Computed values

gaseous GaBr3(C2H4), name: tribromo(ethylene)gallium by binary-encounter-Bethe (BEB) theory on Hartree-Fock orbitals with an ωB97M-V threshold (remark: this method missed its lab check) → maximum total electron-impact ionization cross section 18.9 Å²
a Ge dangling bond (backed by three Ge) near the interface of HfO2 on Ge(001), 0.7 Å into the Ge from interface 2, the lower (001) face of Ge against HfO2, total charge 0, reaction: Ge-H + H′2 → Ge-H′ + HH′ by RPBE (remark: one path at one site in one model; an end point may not be fully relaxed; the path dips below its start; not checked against measurements) → relative energy of the initial configuration (zero: neutral passivated defect alone + gaseous H2) 0.34 eV
ordered Mg0.75Cd0.25Te [#215], hafnium incorporated on the magnesium sublattice, ordered alloy by DD-RSH-CAM → closest hafnium–tellurium distance, charge state -1 2.81 Å, off-center displacement of Hf (charge state -1) 0.40 Å
bare molybdenum (110) substrate, band of the symmetric C-H stretch of CH3 bonded to N (one mode per cell) at the reacting site after the step NMe2* → MeN=CH2* + H* (earlier: NMe2 is adsorbed alone), in-plane cell area of 1.1 nm² by DFT (PBEsol) (remark: not checked against measurements; the product may have lower forms) → IR intensity per cell with the field normal to the surface 18 km/mol
reactant adduct in the vapor-phase protolysis step MoOCl3F + HF → MoOCl2F2 + HCl, singlet state by PBE0-D3(BJ)//ωB97X-D3(BJ) (remark: not checked against measurements) → ΔH(298 K) relative to separated reactants -23.1 kJ mol⁻¹
rhombohedral lanthanum aluminum oxide [#167], ruthenium interstitial defect by DD-RSH-CAM (remark: a lower state may be missing; a further charge may be stable; a charge may not be stable; the carriers may be the host's own; this method missed its lab check) → highest thermodynamically stable charge state 6 e
sapphire (aluminium oxide), vanadium incorporated on the aluminum sublattice, charge state +2 by r2SCAN + T-matrix (remark: not checked against measurements; the defect's scattering is probably a little low; a charged defect's resonance can depend on the cell's size) → lowest-lying phonon scattering resonance frequency, phase-shift derived, sharp or broad 6.1 THz
SiF2CH3 adsorbed on Si/Ti-terminated Ti5Si3(0001) by optB88-vdW//rev-vdW-DF2 (remark: the same calculation in rev-vdW-DF2 missed its lab check; the program warned about an electronic state) → reaction energy of formation from gaseous CH4, SiH4, HF and H2 -4.24 eV
a Ga dangling bond (backed by three As) near the interface of HfO2 on GaAs(110), 1.0 Å into the GaAs from interface 1, the upper (110) face of GaAs against HfO2, total charge +1, reaction: Ga-H + H in a bond of the channel → bare Ga + H2 by HISS + transition-state theory with a kT/h prefactor (remark: one path at one site in one model; the bonds that change differ from those named; not checked against measurements) → log10 of the ZPE-corrected forward rate constant in s⁻¹ at 125 °C 4.8, log10 of the ZPE-corrected forward rate constant in s⁻¹ at 400 °C 8.3, common logarithm of the zero-point-corrected back-reaction rate in s⁻¹ at 125 °C 2.5, common logarithm of the zero-point-corrected back-reaction rate in s⁻¹ at 400 °C 7.0
reaction Al(CH3)* → Al* + CH3* on Al-terminated Al3Ti(110) precovered with 5.7 Al(CH3) per nm², in-plane cell area 1.4 nm² by RPBE//rev-vdW-DF2 (remark: this method puts whole depositions too far uphill; the layer rearranges into a lower form than its reference; the layer has a lower arrangement that the search missed; the search may have missed a lower arrangement of the layer) → ΔE_rxn (species adsorbed separately) 0.03 eV
clean m-HfO2(-111), C atom (in C8H24N4Ta; bonded to 3 H and N; one of 8 alike) of the adsorbed product of the step Ta(NMe2)5 → Ta(NMe2)4* + NMe2*, surface coverage 0.76 nm⁻² by PBEsol ΔSCF on r2SCAN+rVV10 geometries (remark: not checked against measurements; the product may have lower forms) → ΔE_B(C 1s) relative to C bonded to 3 H and N in the free Ta(NMe2)5 molecule 0.20 eV
α-AlF3 (11-20) surface, reaction Al* + 3 F* + SiBr4(g) → Al vacancy + AlF2Br(g) + SiFBr3(g) at a top Al atom (originally bonded to 5 F), surface area of 1.39 nm² per cell by r2SCAN+rVV10 (remark: this method missed its lab check on which materials etch) → overall reaction energy, normalized per atom removed 3.95 eV